crystal	space group	case	experiment	method	remark	result
alpha-AgGaO2	R-3m	at 5 GPa	AgGaO2 (α, delafossite, R-3m) at ambient pressure: band gap 2.38 eV	PBEsol+D3(BJ)	-	theoretical bandgap energy 0.69 eV
tetragonal BeZnS2	#115	-	-	PET-OMat-S (machine-learned potential)	-	C44 58.33 GPa; ν_VRH 0.261; polycrystalline longitudinal elastic wave velocity v_l 6.480 km s⁻¹; transverse wave speed c_T in a polycrystalline solid 3.687 km s⁻¹; Debye temperature derived from elastic moduli 472.7 K
trigonal ZrHfGeS6	#156	-	-	rVV10	doubtful: the gap is so narrow that the bands may be inverted	electron effective mass m* 0.51 m0
tetragonal ordered CdS0.4Te0.6	#119	-	-	TASK	-	electron effective mass m* 0.15 m0
rhombohedral Ga4Al3As7	#160	-	-	r2SCAN meta-GGA	-	ΔH_f -0.53 eV per atom
trigonal SrLuZn2Ga2	#164	-	-	SevenNet-l3i5 (machine-learned potential)	-	bulk modulus 54 GPa
Li2YScSeS3	Pm	-	-	EV93	-	mean high-frequency relative permittivity 6.114; static refractive index n(0) averaged over directions 2.473
Au2InGaTe4	I-42m	-	-	MACE-MPA-0 (machine-learned potential)	-	shear modulus (VRH average) 11.52 GPa; modulus of elasticity (Hill average) 31.72 GPa; C11 50.96 GPa; C12 38.68 GPa; C13 37.99 GPa; C33 55.61 GPa
tetragonal RaAuTeF	#129	-	-	WC	-	m_h* (harmonic average over directions) 0.264 m0
monoclinic Sn2TiSe4Te2	#12	at 1.5 GPa	-	rVV10	-	largest Te–ligand distance in the first coordination shell 2.805 Å; dilatation ΔV/V -5.123 %
WFe3Si2	P4/mmm	+0.75% uniaxial strain along [100]	-	HSE06 hybrid DFT	-	density of states within about 0.2 eV of the Fermi energy 0.260 states/eV per atom; strain-induced change in total energy 0.778 meV per atom; longitudinal stress in uniaxial tension (+) or compression (−) 3.311 GPa
tetragonal Ta2CuAl	#139	-	-	r2SCAN meta-GGA	-	out-of-plane (c-axis) ρλ product 29.67 10⁻¹⁶ Ω m²
ZrTi2Ni3Si3	P3m1	-	-	DFT (PBEsol)	-	ΔH_f -0.83 eV per atom
monoclinic ordered Ge0.25Si0.75	#10	-0.5% biaxial strain in the (010) plane	-	r2SCAN meta-GGA	-	strain-induced change in total energy 0.702 meV per atom; direction-averaged in-plane stress σ_ip (positive for tension) -1.090 GPa
trigonal SnTaAsO6	#149	-	-	HSE06 hybrid DFT	-	theoretical bandgap energy 2.65 eV
6H-SiC	-	+0.5% biaxial strain in the (10-10) plane	unstrained SiC (3C, F-43m): smallest direct gap 6.0 eV (298 K)	r2SCAN meta-GGA	-	theoretical direct band gap 3.527 eV